[DFT-r2SCAN] VGe3S8 in Immm (remark: not the ground state; doubtful: the cell and its end members may not have kept one structure): mixing enthalpy with respect to P42/mnm VS2 and P42/mnm GeS2 = -4.695 meV per atom